DFT results

[DFT-r2SCAN] Ca4YO(BO3)3 (space group Cm): electron Frohlich coupling = 2.95, electron polaron binding = 192 meV, electron polaron mass = 1.3 m_e, hole Frohlich coupling = 6.59, mean longitudinal polar phonon = 62 meV
[DFT-r2SCAN] Na2TeO3 (sodium tellurate(IV)) (space group P21/c, monoclinic): electron Frohlich coupling = 3.60, electron polaron binding = 182 meV, electron polaron mass = 3.2 m_e, hole Frohlich coupling = 3.25, hole polaron binding = 163 meV, hole polaron mass = 2.2 m_e
[DFT-r2SCAN] TmBi2O4I (space group P4/mmm): electron Frohlich coupling = 1.21, electron polaron binding = 50 meV, electron polaron mass = 0.29 m_e, mean longitudinal polar phonon = 42 meV
[DFT-r2SCAN] Cd3O2S (space group Cc, monoclinic): electron Frohlich coupling = 0.345, electron polaron binding = 16 meV, electron polaron mass = 0.096 m_e, hole Frohlich coupling = 1.13, hole polaron binding = 55 meV, mean longitudinal polar phonon = 48 meV